With PET-OMAD-S (machine-learned potential), we obtain for LiZrPdIn [F-43m, #216] (remark: without LO-TO splitting) a top zone-centre optical mode of 376 1/cm.